First-principles data

the reaction MoF6(g) + B2H6(g) → Mo(s) + 2 BF3(g) + 3 H2(g) | rev-vdW-DF2 (remark: this method missed its lab check, putting depositions too far uphill) | ΔE_rxn (electronic) -4.82 eV | reaction Gibbs energy at 200 °C with all gaseous species at partial pressures of 1 bar -6.89 eV | reaction Gibbs energy at 300 °C with all gaseous species at partial pressures of 1 bar -7.26 eV | reaction Gibbs energy at 400 °C with all gaseous species at partial pressures of 1 bar -7.63 eV
reaction 1/2 [RuCl4]2(g) + 2 [AlH(CH3)2]2(g) → Ru(s) + 4 Al(CH3)2Cl(g) + 2 H2(g) | rev-vdW-DF2 (remark: this method missed its lab check, putting depositions too far uphill) | ΔE_rxn (electronic) -4.87 eV | reaction Gibbs energy at 200 °C with all gaseous species at partial pressures of 1 bar -7.55 eV | reaction Gibbs energy at 300 °C with all gaseous species at partial pressures of 1 bar -8.07 eV | reaction Gibbs energy at 400 °C with all gaseous species at partial pressures of 1 bar -8.59 eV